| compound | system | theory | ground-state QTAIM charge of O [e] | QTAIM charge of O in the presence of the core hole, including the hole's charge [e] |
|---|---|---|---|---|
| α-cristobalite SiO2(101) surface with 4.9 single silanol groups per nm² | surface O atom (bonded to H and Si, and to La of the adsorbate; 0.1 Å above the adsorbate-free surface's top heavy atom) beside intact adsorbed La(iPrCp)3, coverage 0.61 per nm² | r²SCAN on r²SCAN+rVV10 geometries | -1.49 | -0.93 |